Simulation summary

At the r2SCAN+D4 level, tungsten sulfoselenide (WSeS) in P3̄m1 shows a volume per atom of 19.5 Å^3/atom.

At the r2SCAN+rVV10 level, La₆O₆(O₂)₅ in C2/m (remark: the magnetic order is undecided) shows a magnetic moment of 0.05 μB per atom.